Compound & Symmetry & Method & Density of electronic states g(E) within roughly 0.2 eV on either side of the Fermi level [states/eV per atom] & ⟨v$_{F}$⟩ [10⁵ m/s] & ħω_p (directional average) [eV] & in-plane Drude plasma frequency [eV] & Intraband plasma energy for polarisation parallel to the c axis [eV] & Directionally averaged resistivity–mean free path product [10⁻¹⁶ Ω m²] \\
\hline
CuIr & P4/mmm & LDA & 1.491 & 3.512 & 7.536 & 8.090 & 6.281 & 4.407 \\